Computed values

| compound | space group | case | functional | remark | result |
|---|---|---|---|---|---|
| Sr2CaUO6 | P21/c, no. 14 | - | r²SCAN | - | electronic permittivity 3.79; ionic permittivity 10.1; refractive index 1.95; birefringence 0.025; reflectance below the gap 0.103; electronic polarisability 17.5 Å³ per formula unit |
| CuVO3F | P-1, no. 2 | at 600 K | r²SCAN | - | lattice thermal conductivity (a) 3.8 W/(m K); lattice thermal conductivity (b) 2.7 W/(m K); lattice thermal conductivity (c) 3.8 W/(m K) |
| CaGa2Se2S2 | Cccm, no. 66 | at 300 K | r²SCAN | - | lattice thermal conductivity (a) 2.5 W/(m K); lattice thermal conductivity (b) 1.1 W/(m K); lattice thermal conductivity (c) 0.89 W/(m K) |
| YFe(AsO4)2 | I-4m2, no. 119 | - | r2SCAN+U and HSE06 | - | strongest infrared line 748 cm-1; strongest infrared line's intensity 2923 km/mol; total infrared intensity 9834 km/mol; highest polar longitudinal frequency 970 cm-1 |
| Ba3RuO6 | P21/c, no. 14 | - | r²SCAN | has imaginary modes; may be too low, without LO-TO splitting | highest phonon frequency 703 cm-1 |
| Li4TaN3 | Ibca | - | r²SCAN | - | electron Frohlich coupling 1.72; electron polaron binding 138 meV; electron polaron mass 1.7 m_e; mean longitudinal polar phonon 79 meV |
| LaAg2BiO2S2 | P4mm | - | r²SCAN | has imaginary modes | most imaginary phonon frequency -39 cm-1; highest phonon frequency 516 cm-1; highest longitudinal phonon frequency at gamma 516 cm-1 |
| PbGe4O9 | C2 | - | r²SCAN | - | elastic constant (C11) 174 GPa; elastic constant (C12) 75.5 GPa; elastic constant (C13) 90.0 GPa; elastic constant (C22) 183 GPa; elastic constant (C23) 82.6 GPa; elastic constant (C33) 236 GPa |
| AuGaS2 | Cc, no. 9 | - | r²SCAN | - | mean longitudinal polar phonon 33 meV |
| CaPt3O6 | Cmmm, no. 65 | - | r²SCAN | - | volume 11.9 Å³/atom |
| LaCoAl4 | Pmma | - | r2SCAN + spin-orbit coupling | The undoped crystal's own electrons and holes change the coefficient by 10 μV/K or more up to 10²⁰ per cm³ at 300 K, up to 10²¹ at 600 K and up to 10²¹ at 900 K, and the second set's often at heavier doping and lower temperature too. Those values, of which some even have their sign reversed, hang on the overlap, and on giving electrons and holes the same relaxation time. HSE06 gives these bands no gap | undoped Seebeck coefficient with scattering by density of states (300 K) 31 μV/K; undoped Seebeck coefficient with scattering by density of states (600 K) 62 μV/K; undoped Seebeck coefficient with scattering by density of states (900 K) 69 μV/K |
| Sr5Si2N6 | C2/c, no. 15 | at 300 K | r²SCAN | - | cubic forces at classical thermal displacements percent of harmonic 14; four phonon percent of heat carrying phonons scattering 16; tunnelling percent of conductivity 20 |